DFT results

According to BEEF-vdW, Ni2Cu3Al2 (C2/m) has a formation energy of -0.3 eV/atom.

According to MACE-MPA-0 (machine-learned potential), trigonal As2Li2NaY (P-3m1) has a shear modulus (Hill average) of 39.20 GPa, a Young's modulus (Hill average) of 93.98 GPa, an elastic constant C11 of 112.0 GPa, an elastic constant C12 of 29.60 GPa, an elastic constant C13 of 28.81 GPa and an elastic constant C33 of 76.68 GPa.

According to PBEsol+D3(BJ), I8Br3Cl (P1) (remark: doubtful: it includes the strain energy of another functional's geometry) has a formation energy of -0.5 eV/atom.

At the PET-OMAD-S (machine-learned potential) level, triclinic AgInSeSnTe3 (P1) shows a volume of 32 Å³/atom.

At the PBEsol level, orthorhombic C3NNbTi3 (Amm2) shows a phonon-limited resistivity at 300 K of 16 μΩ cm.

At the Vashishta (force field) level, orthorhombic silica (C2221) (+1.2% shear strain between [100] and [010]) shows an energy relative to the unstrained cell of 0.103 meV/atom and a shear stress of 0.202 GPa.

At the HSE06 level, orthorhombic Ca2GeMg2Sn (Imma) shows a formation energy of -0.6 eV/atom.

At the r2SCAN level, tetragonal Hf3Mn2Pd (P4/mmm) shows a formation energy of -0.3 eV/atom.

At the SevenNet-0 (machine-learned potential) level, rhombohedral B2Ga2InN5 (R3m) (at 1.5 GPa) shows a lowest optical phonon at the zone centre (negative if imaginary) of 59.57 cm⁻¹.

At the PBEsol+U level, DyYV2O8 (I-4m2) (remark: doubtful) shows a hole mass (harmonic mean over directions) of 3.966 m_e.

At the HSE06 level, tetragonal Al4AsO3 (I4/mmm) shows a formation energy of -0.9 eV/atom.

At the PET-MAD-S 1.6 (machine-learned potential) level, orthorhombic Ca2FP (Pmmn) shows a formation energy of -2.4 eV/atom.